- Ta2O5 (Pbam): DFT-LDA heat of formation -3.01 eV/atom [measured: Ta2O5 (phase not stated): formation enthalpy = -2050 kJ/mol (293 K)]
- Zn2GeSiN4 (P21): DFT-LDA heat of formation -0.86 eV/atom
- YNiC2 (Amm2): MACE-MPA-0 (machine-learned potential) heat of formation -0.40 eV/atom
- MnCo2 (P-3m1): DFT (PBEsol) (remark: doubtful: it includes the strain energy of another functional's geometry) heat of formation 0.08 eV/atom
- TiNiSi2 (P4/mmm): DFT (PBE) (remark: doubtful: it includes the strain energy of another functional's geometry) heat of formation -0.49 eV/atom
- hexagonal barium cobaltite: DFT (PBEsol) heat of formation -1.96 eV/atom
- ordered Ni2Ge0.25Si0.75 (Pm): DFT-LDA heat of formation -0.58 eV/atom
- ordered Ta0.25Nb0.75N (C2): DFT (PBE) heat of formation -1.11 eV/atom
- orthorhombic ruthenium ditelluride: DFT (PBE) (remark: doubtful) heat of formation -0.34 eV/atom [measured: RuTe2 (pyrite type, Pa-3): formation enthalpy = -179 kJ/mol (298 K)]
- MgCdZn4O6 (R3): DFT (PBE) heat of formation -1.56 eV/atom
- Pt3Se4Te2 (P3m1), two-dimensional crystal, 1L: PBE+D3(BJ) heat of formation -0.30 eV/atom
- InGaS2 (Pmn21): WC (remark: doubtful: it includes the strain energy of another functional's geometry) heat of formation -0.56 eV/atom
- Cs3Mg3BrCl8 (Cm): PBEsol+D3(BJ) heat of formation -2.30 eV/atom
- Bi2Sb2S3Te3 (Cm), two-dimensional crystal, 1L: DFT-LDA (remark: doubtful: it includes the strain energy of another functional's geometry) heat of formation -0.18 eV/atom
- Y2Sc4InGaN8 (Fmm2): PET-OMat-S (machine-learned potential) heat of formation -1.33 eV/atom
- FeMo3 (Fm-3m): DFT (PBEsol) heat of formation 0.14 eV/atom